Computed values

## amorphous SiO2 with 4.1 OH per nm², surface O atom (bonded to H and Si, and to Hf of the adsorbate; donating an H bond to O; 0.9 Å below the adsorbate-free surface's top heavy atom) beside reacted Hf(NEtMe)4 (turned into C12H33HfN4 (with H from the slab, on O)), coverage 0.69 per nm²
r²SCAN on r²SCAN+rVV10 geometries results
remark: one small patch, and a learned potential made the glass; the surface is metastable, as it has a lower form; other products may be lower
Bader charge of O (ground state): -1.52 e
Bader charge of O (with the core hole, counting its charge): -0.94 e